Simulation summary

formula & system & theory & remark & core-level C 1s binding-energy shift (relative to C bonded to H and 2 C in gaseous Hnacnac) [eV] \\
\hline
α-cristobalite SiO$_{2}$(101) surface with 4.9 single silanol groups per nm² & C atom (in C7H15N2, which has no bond to the surface; bonded to H and 2 C) of reacted N,N'-dimethyl-2,4-pentanediimine (enamine) (turned into C7H15N2 (with H from the slab, with no bond to the surface)), adsorbed at an areal density of 0.61/nm² & PBEsol ΔSCF on r²SCAN+rVV10 geometries & not checked against measurements; other products may be lower & 1.10 \\